DFT results

formula	symmetry	system	method	electron work function [eV]
orthorhombic MoIr$_{2}$ intermetallic	Cmcm, #63	(0 0 1) surface, 10.9 Å film	r2SCAN	5.02